At the r²SCAN+rVV10 with HSE06 band edges level, interstitial Ni in 2H-WSe2 (P63/mmc) (in the growth that favours it most, with chemical potentials relative to the elements of 0 eV for Ni) (remark: a lower state may be missing; not checked against measurements) shows a defect formation energy ΔHD,q (q = +1, EF = EV) of 0.96 eV, a defect formation energy ΔHD,q (q = 0, EF = EV) of 1.14 eV and an energy of defect formation with the Fermi level at the gap centre of 1.14 eV. According to r²SCAN with HSE06 band edges, an arsenic dopant on a nitrogen site in 2H-aluminum nitride (dopant-favourable growth limit, (Δμ_As, Δμ_N) = (-1.25, -3.26) eV with respect to the elements) (remark: an unsure finite-size correction; not checked against measurements) has a defect formation energy ΔHD,q (q = +6, EF = EV) of 0.62 eV, a defect formation energy ΔHD,q (q = +4, EF = EV) of 1.18 eV and a defect formation energy ΔHD,q (q = +3, EF = EV) of 1.15 eV.